First-principles data

Task: estimate the PBEsol result for Ar diffusion along the coincidence-site-lattice interface between Rh(111) and Al-terminated α-Al2O3(0001) (lattices matched 3:1 by surface cells, in-plane rotation 30°, Al2O3 lattice strained to fit by -2.2% and -2.2%) (remark: the same calculation in r2SCAN missed its lab check; an idealized interface; the cell's two interfaces act on each other across the thin layer).
Answer: substitutional Ar energy relative to the most stable Ar site there 1.19 eV and relative energy of the substitutional Ar–vacancy pair on Rh sites, referenced to the most stable Ar state there 0.00 eV